{"compound": "MoOBr₃* on Si-terminated t-MoSi₂(112)", "method": "detailed balance with unit sticking on optB88-vdW//rev-vdW-DF2", "remark": "the same calculation in rev-vdW-DF2 missed its lab check on binding energies; some starts fell apart, so it may be short-lived", "log10 of the desorption rate constant in s⁻¹ at 200 °C": -18.6, "log10 of the desorption rate constant in s⁻¹ at 300 °C": -12.0, "log10 of the desorption rate constant in s⁻¹ at 400 °C": -7.5}